## ReMoS4 [Pmmn, #59]
PBE results
calculated bandgap: 0.00 eV

## NbFeTe3 [P21/m, #11], ultrathin sheet, 2 layers
PBE+D3(BJ) results
⟨d_NN⟩: 2.657 angstrom
vertical distance between the top and bottom atoms: 11.38 angstrom
average interlayer distance d: 6.858 angstrom

## 3C-carborundum (110) surface [F-43m, #216], 9.2 Å film, hydrogen-capped
PBEsol results
conduction band minimum below the vacuum level: 3.16 eV

## RhAg [P4/mmm, #123]
PET-OMat-S (machine-learned potential) results
volume: 15.9 Å³/atom